First-principles data

At the HSE06 level, an isolated sheet of tungsten(IV) sulfide shows an E_vac − E_VBM of 6.05 eV. According to PBE+U, an isolated sheet of FeGaO₂I₂ (remark: doubtful) has an E_vac − E_VBM of 5.22 eV.